Simulation summary

vdW-DF2 predicts that Ti$_{2}$CuAl (Cmmm) has a density of states within about 0.4 eV of the Fermi level of 0.989 states/eV per atom.

vdW-DF-cx gives LaIr$_{2}$Si$_{2}$ (I4/mmm) (remark: doubtful: it includes the strain energy of another functional's geometry) an energy of formation of -1.04 eV per atom.

DFT (PBE) predicts that substitutional lithium on the copper site (LiCu) in CuAl$_{2}$SiN$_{4}$ (P$\bar{6}$m2) (1/4 substitution) has a density of states within about 0.4 eV of the Fermi level of 0.189 states/eV per atom.

PET-OMat-S (machine-learned potential) gives zirconium tetrachloride (ZrCl$_{4}$) (P2/c) (remark: doubtful: it includes the strain energy of another functional's geometry) an energy of formation of -2.02 eV per atom. In the lab, ZrCl4 (P2/c) shows a formation enthalpy of -980.52 kJ/mol (polycrystal, 298.15 K, chlorination calorimetry).